Simulation summary

DFT-HSE06 gives CsLiCeCl6 [#163] a computed least direct gap of 3.29 eV and a computed band gap with spin-orbit coupling of 3.21 eV.